Computed values

BeZnS2 (space group No. 122), (110) surface plane; r2SCAN+rVV10; surface energy 0.8 J m-2
Dy2O2S (space group No. 194); DFT (r2SCAN); modulus of rigidity (G) 69 GPa; modulus of elasticity 176 GPa
ZnBiO2F (space group No. 99); hybrid DFT (HSE06); calculated band gap E_g 2.5 eV
AlScTeO6 (space group No. 102); r2SCAN+rVV10; mean atomic volume 11 Å³ per atom
fcc Hg (space group No. 225), nonmagnetic calculation; DFT (r2SCAN); formation energy 0.0 eV atom⁻¹
Ti8Ge15OsO48 (space group P1); hybrid DFT (HSE06); net spin moment 0.0 Bohr magnetons per atom
Ni7Hf3 (space group No. 2), C interstitial; DFT (r2SCAN); E_bind (single C interstitial) -0.28 eV; ΔV on adding one C atom 6.1 Å³; change in total magnetic moment of the cell on adding one C atom 0.00 μB
NiAs-type IrTe; DFT (r2SCAN); ρ_calc 13.10 g cm⁻³; cohesive energy 4.62 eV atom⁻¹; electronic density of states at the Fermi level N(E_F) 0.478 per eV per atom
CuPt2Ni (space group No. 166); DFT (r2SCAN); net spin moment 0.3 Bohr magnetons per atom
In2O3 (space group Pnma); DFT (r2SCAN); calculated band gap E_g 1.3 eV [experiment: In2O3 (bixbyite, Ia-3): band gap 2.9 eV]
Sr3GeI2 (space group No. 12); DFT (r2SCAN); formation energy -1.4 eV atom⁻¹
IrPO4 (space group No. 63); DFT (r2SCAN); modulus of rigidity (G) 77 GPa; modulus of elasticity 197 GPa
AlAgSeS (space group No. 24); r2SCAN+rVV10; formation energy -0.8 eV atom⁻¹
ZnBe3Po4 (space group No. 215), (100) surface plane; DFT (r2SCAN); surface energy 0.5 J m-2
OsCa2O6 (space group No. 136); hybrid DFT (HSE06); calculated E_g^dir 2.02 eV
Zr3HgN2 (space group No. 187); DFT (r2SCAN); mean atomic volume 16 Å³ per atom
AlFeK2O4 (space group No. 29); r2SCAN+U; mean atomic volume 15 Å³ per atom
KAgCuSbS4 (space group I-4), (100) surface; r2SCAN+rVV10; ionization energy 5.1 eV
OsRe3Sc2 (space group No. 194), (11-20) surface plane; DFT (r2SCAN); surface energy 2.7 J m-2
ZnCdPBr (space group No. 33); DFT (r2SCAN); mean atomic volume 26 Å³ per atom
Sn2Rh2I (space group No. 139); DFT (r2SCAN); mean atomic volume 25 Å³ per atom
NbSiP (space group No. 12); DFT (r2SCAN); formation energy -0.5 eV atom⁻¹
Zr7AuSr16O32 (space group No. 2); DFT (r2SCAN); calculated band gap volume deformation potential -0.12 eV; pressure coefficient of the energy gap (dE_g/dp) 1.0 meV per GPa
Sn2SrAs2 (space group No. 166), (0001) surface plane; DFT (r2SCAN); surface energy 0.2 J m-2